Computed values

Calculations on an adsorbed nickel cluster of 3 atoms on the clean Ta-terminated θ-TaN(0001) surface (lowest flat-lying form) with DFT (PBEsol) yield a min. d(Ni–Ni), intracluster of 2.68 angstrom, a nearest-neighbor distance to a surface Ta atom of 2.44 angstrom, an overall charge state of the cluster from Bader charge analysis of -1.53 e, a net Hirshfeld spin moment of the cluster of 0.0 Bohr magnetons and a cluster adhesion energy referenced to the unrelaxed gas-phase cluster in its supported shape (positive means bound) of 12.68 eV. Calculations on graphene with an adsorbed Ni_4 cluster (lowest flat-lying form) with r2SCAN+rVV10 yield a min. d(Ni–Ni), intracluster of 2.20 angstrom, a nearest-neighbor distance to a surface C atom of 1.95 angstrom, an overall charge state of the cluster from Bader charge analysis of 0.77 e, a net Hirshfeld spin moment of the cluster of 2.2 Bohr magnetons and a cluster adhesion energy referenced to the unrelaxed gas-phase cluster in its supported shape (positive means bound) of 1.82 eV. Calculations on a 4-atom Ni cluster on the bare α-Al2O3(0001) surface (lowest heaped or upright form) with r2SCAN+rVV10 yield a min. d(Ni–Ni), intracluster of 2.29 angstrom, a nearest-neighbor distance to a surface O atom of 1.94 angstrom, an overall charge state of the cluster from Bader charge analysis of 0.01 e, a net Hirshfeld spin moment of the cluster of 2.2 Bohr magnetons and a cluster adhesion energy referenced to the unrelaxed gas-phase cluster in its supported shape (positive means bound) of 4.48 eV.